First-principles data

AM05 run on LaSeF [R-3m] finished: electron effective mass = 0.79 m0
LAK run on WNi4 [I4/mmm], on the lattice of WRh4 finished: net magnetization = 0.6 μB per atom